Calculated properties

formula & symmetry & functional & density of states within about 0.4 eV of the Fermi energy [states/eV per atom] \\
\hline
MoNi$_{2}$Ge$_{3}$ & Pmc2$_{1}$ & MS1 & 0.304 \\